According to PBEsol+D3(BJ), a (0 1 0) slab of Cs<sub>2</sub>PbSbH (P2<sub>1</sub>/m) (11.6 Å film) (remark: doubtful: the gap is so narrow that the bands may be crossed or inverted) has a theoretical smallest direct gap of 0.024 eV.

At the r2SCAN meta-GGA level, a (0 0 1) slab of rutile HfO<sub>2</sub> (9.6 Å film) shows a theoretical smallest direct gap of 4.566 eV. Measurements on bulk HfO2 (phase not stated) find a smallest direct gap of 5.9 eV.

According to HSE12, a (11-20) slab of SrCuBi (P6<sub>3</sub>/mmc) (6.9 Å film) has a theoretical smallest direct gap of 0.735 eV.

At the HISS level, the (001) surface of LaAl3O6 (C2/c) (8.2 Å film) shows a theoretical smallest direct gap of 5.550 eV.

According to evGW0@PBEsol, a sheet of WMoSe2Te2 (Cm) (3 layers) has a theoretical smallest direct gap of 1.512 eV.

At the HSE06+D3 level, a sheet of HRhS2 (Pmn21) (3 layers) shows a theoretical smallest direct gap of 1.729 eV.

At the r2SCAN meta-GGA level, a (11-20) slab of NaYSSe (R3m) (4.0 Å film) shows a theoretical smallest direct gap of 3.400 eV.

At the HSE06 hybrid DFT level, a (1 1 0) slab of KAs<sub>2</sub> (C2/m) (13.7 Å film) shows a theoretical smallest direct gap of 1.172 eV.

At the HSE06 hybrid DFT level, KBiSSe (R3m) shows a theoretical smallest direct gap of 2.334 eV.

According to r2SCAN meta-GGA, a (1 0 0) slab of MgCd<sub>2</sub>Hg<sub>2</sub>S<sub>5</sub> (Imm2) (8.2 Å film) has a theoretical smallest direct gap of 1.560 eV.

At the HSE06 hybrid DFT level, MgLa<sub>2</sub>SiO<sub>6</sub> (I4/m) shows a theoretical smallest direct gap of 5.113 eV.

According to HSE06 hybrid DFT, a (0 1 0) slab of ZnTe (Pmmn) (13.2 Å film) has a theoretical smallest direct gap of 2.429 eV. Experimentally, bulk ZnTe (zincblende, F-43m) has a band gap of 2.28 eV (300 K).

According to HSE06 hybrid DFT, a (0 1 0) slab of SrYAgSTe<sub>2</sub> (Cmcm) (21.4 Å film) has a theoretical smallest direct gap of 1.729 eV.

According to HSEsol, SrMg<sub>3</sub>SnN<sub>4</sub> (Cm) has a theoretical smallest direct gap of 2.000 eV.

According to HSE06 hybrid DFT, a (1 0 0) slab of Cd<sub>2</sub>Zn<sub>3</sub>Se<sub>5</sub> (I-4m2) (8.2 Å film) has a theoretical smallest direct gap of 2.441 eV.

At the optB88-vdW level, a slab model of the (010) surface of KCNS (about 13 Å thick, with O for the outermost S) shows a theoretical smallest direct gap of 4.188 eV.

According to N12-SX, Ga<sub>3</sub>Al<sub>2</sub>P<sub>2</sub>Sb<sub>3</sub> (Cm) has a theoretical smallest direct gap of 1.427 eV.

At the mBEEF level, RbI<sub>3</sub> (Pnma) shows a theoretical smallest direct gap of 2.492 eV.

According to DFT (PBEsol), a (11-20) slab of YScCSe (R3m) (7.1 Å film) has a theoretical smallest direct gap of 0.991 eV.

According to DFT (PBEsol), Mg<sub>3</sub>Zn<sub>3</sub>S<sub>5</sub>Se (Cm) has a theoretical smallest direct gap of 2.450 eV.

According to HSE06 hybrid DFT, a (11-20) slab of Li<sub>2</sub>BaCaP<sub>2</sub> (P-3m1) (8.8 Å film) has a theoretical smallest direct gap of 1.690 eV.

At the HSEsol level, a (0 1 0) slab of Cd<sub>2</sub>HgZn<sub>2</sub>S<sub>5</sub> (Cm) (6.0 Å film) shows a theoretical smallest direct gap of 2.633 eV.

According to EV93, a (11-20) slab of YbAgBi (P6<sub>3</sub>mc) (9.6 Å film) (remark: doubtful: the gap is so narrow that the bands may be crossed or inverted; 4f levels left out) has a theoretical smallest direct gap of 0.033 eV.

At the HSEsol level, the (100) surface of Sc2GeTe4 (I-4m2) (8.7 Å film) shows a theoretical smallest direct gap of 1.147 eV.